IrAl (Pm-3m), randomly placed interstitial N atoms, 6.1 per 100 lattice sites, begun on the site that a learned potential chose
functional: PBEsol
remark: the interstitials may not be on their most stable site; many interstitials left their starting site
typical N–N nearest-neighbor distance: 3.15 angstrom
typical separation of N from its nearest Al neighbour: 1.86 angstrom
typical separation of N from its nearest Ir neighbour: 2.00 angstrom
typical Al–Al nearest-neighbor distance: 2.93 angstrom
typical separation of Al from its nearest Ir neighbour: 2.51 angstrom
typical Ir–Ir nearest-neighbor distance: 2.91 angstrom

gaseous GaH2(OtBu), name: (tert-butoxo)dihydridogallium
functional: binary-encounter-Bethe (BEB) theory on G0W0 levels//ωB97X-D3(BJ)
remark: this method missed its lab check
peak electron-impact total ionization cross section (TICS): 17.2 Å²